Crystal  Space group  Case  Functional  Remark  Ionization energy [eV]  observed
(10-10) hexagonal InN surface  -  d_slab = 9.2 Å  PBEsol  -  5.18  -
(11-20) rhombohedral AgHF2 surface  R-3m, #166  d_slab = 3.7 Å  PBE  -  6.42  -
LaOF  F-43m  (110) surface, 10.2 Å film  PBEsol  -  4.79  -
(11-20) rhombohedral BaGeF6 surface  R-3m, #166  d_slab = 3.7 Å  HSE06@PBE  -  10.62  -
(0001) ilmenite-type MgGeO3 surface  R-3, #148  d_slab = 13.8 Å  HSEsol  -  7.14  -
(010) monoclinic GeSiN2O surface  Cc, #9  d_slab = 5.6 Å  HSE06@PBE  -  7.20  -
rhombohedral BiSbSTe2  R3m, #160  two-dimensional (2D) nanosheet, number of layers: 2  PBE+D3  doubtful  4.95  -
(110) monoclinic ordered PbS0.5Se0.5 surface  P2/m, #10  d_slab = 11.0 Å  r2SCAN  -  4.95  -
hexagonal InTe  P63/mmc, #194  two-dimensional (2D) nanosheet, 1-layer-thick film  PBE+D3(BJ)  -  5.46  -
Sr2NF  -  film with its surfaces parallel to the (11-20) planes, ~8 Å thick ({110} of the parent cubic lattice), outermost F replaced by Cl  PBEsol  -  2.55  -
(110) rock-salt CsCl surface  Fm-3m, #225  d_slab = 12.2 Å  MS2  -  5.68  CsCl (Pm-3m): ionisation energy 7.71 eV (photoelectric threshold)
tetragonal LuOBiS2  P4/nmm, #129  two-dimensional (2D) nanosheet, number of layers: 2  PBE+D4  -  4.80  -
(100) monoclinic TlBiSSe surface  C2/m, #12  d_slab = 22.6 Å  rev-vdW-DF2  -  4.35  -
(11-20) trigonal Ga2AlAs2Sb surface  P3m1, #156  d_slab = 4.1 Å  r2SCAN  -  5.45  -
(11-20) trigonal GdY2N3 surface  P-3m1, #164  d_slab = 6.9 Å  PBEsol  -  2.60  -
InAs  -  (110) film, about 9 Å thick, with Sb for the outermost As  LDA  -  4.68  -